HfZrCo2Ni2Si4 (C2/m) | r²SCAN | Hf–neighbour distance averaged over the 16 closest atoms: 2.956 angstrom | Zr–neighbour distance averaged over the 16 closest atoms: 2.956 angstrom